Calculated properties

crystal	symmetry	theory	formation energy [eV/atom]
Mg3Pd2Ag3	P-62m	PET-OMat-S (machine-learned potential)	-0.39
Zr₄CuGa	P4/mcc, no. 124	r²SCAN+rVV10	-0.31